Computed values

## CSe2 (space group P42/mnm)
M06 results
computed E_g: 3.9 eV

## ZrAu7 (space group Fm-3m)
PBEsol results
incompressibility: 165 GPa